{"compound": "ordered Hf0.25Ti0.75O2", "space_group": "Cm", "system": "+2.4% biaxial strain in the (010) plane", "method": "r2SCAN+rVV10", "direction-averaged hole mass m_h (harmonic mean) [m_0]": 4.211}
{"compound": "GaTaC2", "space_group": "P63mc", "system": "on the lattice of GaVC2", "method": "DFT-r2SCAN", "direction-averaged hole mass m_h (harmonic mean) [m_0]": 0.803}
{"compound": "AsAlO3", "space_group": "R3m", "system": "at 4.5 GPa", "method": "PW91", "direction-averaged hole mass m_h (harmonic mean) [m_0]": 1.415}
{"compound": "TiSiO4", "space_group": "F-43m", "method": "DFT (LDA)", "remark": "doubtful", "direction-averaged hole mass m_h (harmonic mean) [m_0]": 1.603}
{"compound": "ordered Mo0.5W0.5S2", "space_group": "C2/m", "system": "+1% biaxial strain in the (100) plane", "method": "GFN1-xTB (tight binding)", "direction-averaged hole mass m_h (harmonic mean) [m_0]": 0.989}
{"compound": "LiAsCr4O8", "space_group": "Imm2", "method": "PW91", "remark": "doubtful", "direction-averaged hole mass m_h (harmonic mean) [m_0]": 1.981}
{"compound": "PZT 50/50", "space_group": "Amm2", "method": "vdW-DF-C09", "direction-averaged hole mass m_h (harmonic mean) [m_0]": 0.548}
{"compound": "ordered PbSe0.4Te0.6", "space_group": "C2/m", "system": "+1% biaxial strain in the (001) plane", "method": "DFT-PBEsol", "direction-averaged hole mass m_h (harmonic mean) [m_0]": 0.109, "energy relative to the unstrained structure [meV/atom]": 1.857, "mean in-plane stress σ_∥ (positive = tensile) [GPa]": 0.948}
{"compound": "AlGaO3", "space_group": "Cm", "method": "DFT-PBE", "remark": "doubtful", "direction-averaged hole mass m_h (harmonic mean) [m_0]": 3.072}
{"compound": "Al4PAs2Sb", "space_group": "P3m1", "method": "DFT-PBEsol", "direction-averaged hole mass m_h (harmonic mean) [m_0]": 0.270, "modulus of rigidity (Hill average) [GPa]": 35.73, "modulus of elasticity (Hill average) [GPa]": 91.40, "elastic stiffness c11 [GPa]": 121.5, "elastic stiffness c12 [GPa]": 46.72}
{"compound": "LiBaBi", "space_group": "P-6m2", "method": "DFT (LDA)", "direction-averaged hole mass m_h (harmonic mean) [m_0]": 0.073}
{"compound": "Mg5ZnS6", "space_group": "C2/m", "system": "-2% uniaxial strain along [100]", "method": "DFT-r2SCAN", "remark": "doubtful", "direction-averaged hole mass m_h (harmonic mean) [m_0]": 0.576}
{"compound": "C11Si", "space_group": "Cm", "method": "rev-vdW-DF2", "direction-averaged hole mass m_h (harmonic mean) [m_0]": 0.502}
{"compound": "Li6S2ClI", "space_group": "P4/mmm", "method": "PBE+D3(BJ)", "direction-averaged hole mass m_h (harmonic mean) [m_0]": 0.866}
{"compound": "Zr2Sn2S7Se", "space_group": "P3m1", "system": "at 1 GPa", "method": "r2SCAN+D3(BJ)", "direction-averaged hole mass m_h (harmonic mean) [m_0]": 0.336}
{"compound": "K4OI2", "space_group": "I4/mmm", "system": "+1% biaxial strain in the (100) plane", "method": "DFT-PBE", "remark": "doubtful: the differences between the cells may be largely numerical noise or rounding", "direction-averaged hole mass m_h (harmonic mean) [m_0]": 1.734}
{"compound": "GaAl3P2Sb2", "space_group": "P-4m2", "system": "+1% biaxial strain in the (001) plane", "method": "DFT-PBE", "direction-averaged hole mass m_h (harmonic mean) [m_0]": 0.193, "energy relative to the unstrained structure [meV/atom]": 1.444, "mean in-plane stress σ_∥ (positive = tensile) [GPa]": 0.949}
{"compound": "Al3As2PO12", "space_group": "C2", "system": "-1.6% uniaxial strain along [001]", "method": "DFT-PBE", "remark": "doubtful", "direction-averaged hole mass m_h (harmonic mean) [m_0]": 8.960}
{"compound": "ScCu3Se3", "space_group": "R-3", "system": "at 5 GPa", "method": "mBJ", "direction-averaged hole mass m_h (harmonic mean) [m_0]": 0.410}
{"compound": "TaNb3N4", "space_group": "Pmm2", "method": "DFT-PBE", "remark": "doubtful", "direction-averaged hole mass m_h (harmonic mean) [m_0]": 0.859}
{"compound": "MgZnSSe", "space_group": "P3m1", "system": "-1.2% biaxial strain in the (0001) plane", "method": "DFT-PBEsol", "direction-averaged hole mass m_h (harmonic mean) [m_0]": 0.344, "energy relative to the unstrained structure [meV/atom]": 2.396, "mean in-plane stress σ_∥ (positive = tensile) [GPa]": -1.358}
{"compound": "monoclinic InGaO3", "space_group": "C2/m", "system": "+1.6% biaxial strain in the (001) plane", "method": "DFT (LDA)", "remark": "doubtful", "direction-averaged hole mass m_h (harmonic mean) [m_0]": 3.760}
{"compound": "ordered AlP0.25As0.75", "space_group": "Cm", "method": "DFT-PBEsol", "direction-averaged hole mass m_h (harmonic mean) [m_0]": 0.319, "modulus of rigidity (Hill average) [GPa]": 39.43, "modulus of elasticity (Hill average) [GPa]": 100.8, "Hill-averaged Poisson ratio": 0.278, "empirical Vickers hardness estimate [GPa]": 5.954}
{"compound": "lead zirconate", "space_group": "Amm2", "system": "+1% uniaxial strain along [010]", "method": "DFT-PBE", "direction-averaged hole mass m_h (harmonic mean) [m_0]": 0.622, "energy relative to the unstrained structure [meV/atom]": 0.727, "uniaxial stress (tension positive) [GPa]": 1.693}
{"compound": "NaLiAs2Se4", "space_group": "Cm", "method": "DFT (LDA)", "direction-averaged hole mass m_h (harmonic mean) [m_0]": 0.442}
{"compound": "YGaAl4N6", "space_group": "Cm", "system": "+1.5% biaxial strain in the (100) plane", "method": "DFT-PBE", "remark": "doubtful", "direction-averaged hole mass m_h (harmonic mean) [m_0]": 1.717}
{"compound": "GeSi2N4", "space_group": "Cc", "system": "+2% biaxial strain in the (001) plane, other dimensions held", "method": "GFN1-xTB (tight binding)", "remark": "doubtful", "direction-averaged hole mass m_h (harmonic mean) [m_0]": 2.371}
{"compound": "Y2GeSiO7", "space_group": "Cm", "system": "+2% uniaxial strain along [001]", "method": "DFT-PBEsol", "remark": "doubtful", "direction-averaged hole mass m_h (harmonic mean) [m_0]": 3.402}
{"compound": "W2MoO9", "space_group": "Cmmm", "method": "WC", "remark": "doubtful: the gap is so narrow that the bands may be inverted", "direction-averaged hole mass m_h (harmonic mean) [m_0]": 1.893}
{"compound": "Na2H6SeSO10", "space_group": "P1", "method": "vdW-DF-C09", "remark": "doubtful", "direction-averaged hole mass m_h (harmonic mean) [m_0]": 7.752}
{"compound": "WMo2S6", "space_group": "P3m1", "system": "-1% uniaxial strain along [11-20]", "method": "DFT-PBEsol", "direction-averaged hole mass m_h (harmonic mean) [m_0]": 0.675}
{"compound": "ZrSn3Se8", "space_group": "P-3m1", "system": "+0.75% biaxial strain in the (0001) plane", "method": "DFT-r2SCAN", "direction-averaged hole mass m_h (harmonic mean) [m_0]": 0.493}